DFT results

G0W0@r²SCAN run on GeSe in Pmn21, start: r²SCAN, carriers: electrons finished: electron mass by G0W0, in the lightest direction = 0.19 mₑ, electron mass by G0W0, in the heaviest direction = 0.37 mₑ, assured density-of-states mass of the electrons by G0W0 = 0.30 mₑ, complexity factor of the electrons by G0W0 = 1.5, assured complexity factor of the electrons by G0W0 = 1.3